We ran r²SCAN on LiGd4H3Br8 (space group Pm) and found that its E(lowest collinear) − E(spin spiral) is 1.1 meV per magnetic atom, its twist rate of the spin spiral is 265 ° per nm, its spin-spiral period is 14 Å and its deviation from collinearity of the nearest mutually rotated spins in the spin spiral is 78 deg.
We ran r2SCAN+U on Cd2NiO3 (space group P-3m1) and found that its E(lowest collinear) − E(spin spiral) is 0.6 meV per magnetic atom, its twist rate of the spin spiral is 287 ° per nm, its spin-spiral period is 13 Å and its deviation from collinearity of the nearest mutually rotated spins in the spin spiral is 88 deg.